| Formula | Case | Method | Mean distance from Si to 4 Si neighbours (for the defect's Si, 64-site cell, one k-point) [Å] | Net spin moment [μB] |
|---|---|---|---|---|
| Si-I | Sn(Si)–Si(i) center, charge state +2, C_2v symmetry | r2SCAN meta-GGA | 2.468 | 0 |